{"compound": "NbSi₂", "space_group": "P6₂22", "system": "niobium-site gallium", "method": "DFT-r2SCAN", "net Bader charge of gallium [e]": 0.32, "atomic magnetic moment of gallium [Bohr magnetons]": 0, "Ω_rel [Å3]": 1.9, "nearest Ga–Si separation [Å]": 2.57, "nearest Ga–Nb separation [Å]": 2.95}
{"compound": "wurtzite AlN", "space_group": "P6₃mc", "system": "aluminum-site silicon neighboring aluminum-site yttrium, charge 0, C1 symmetry, atom: the defect's Si, with 4 N as neighbours", "method": "DFT-r2SCAN", "Einstein frequency along the stiffest axis (all other atoms fixed) [cm⁻¹]": 558, "second-highest vibrational wavenumber from the single-atom partial Hessian (all other atoms frozen) [cm⁻¹]": 507, "lowest vibrational wavenumber from the single-atom partial Hessian (all other atoms frozen) [cm⁻¹]": 423}
{"compound": "GaN in the flat-layer P6_3/mmc-type hexagonal structure (planarity imposed), with Mg on 8.33% and Si on 8.33% of cation sites", "system": "0% biaxial strain relative to the wurtzite phase's (0001) plane, one Ga₄₀Mg₄Si₄N₄₈ SQS cell", "method": "DFT-r2SCAN", "remark": "not checked against measurements", "lattice constant a [Å]": 3.176, "lattice parameter c [Å]": 5.017}
{"compound": "4H-SiC", "space_group": "P63mc", "system": "C on Si's site next to Ti on Si's site, 4H polytype, charge -1, spin 1/2, on the quasi-cubic site of Si and the quasi-cubic site of Si, about C1 symmetry, nucleus: Ti with 4 C at 2.05 to 2.10 Å, part of the defect and with the most spin", "method": "DD-PBE0 on HSE06 geometries", "remark": "transition-metal guests' couplings missed their lab check; the orbital term is left out, and may be large", "axial component of the ⁴⁷Ti hyperfine tensor, (A∥ − a_iso)/2 [MHz]": -10.9}